Simulation summary

Calculations on the Ti(HBr)(NH)Br$_{2}$ adsorbate on the N/Ti-terminated TiN(100) facet with rev-vdW-DF2 (remark: some starts fell apart, so it may be short-lived) yield a shortest Ti-N distance (adsorbate Ti, surface N) of 1.97 angstrom, a shortest bond from adsorbate Ti to surface Ti of 2.80 angstrom, a shortest Br-Ti distance (adsorbate Br, surface Ti) of 2.76 angstrom, a shortest N-Ti distance (adsorbate N, surface Ti) of 2.05 angstrom, a maximum Ti-Br bond length within the adsorbate of 2.96 angstrom and a Br-H bond length of the adsorbed species of 1.57 angstrom.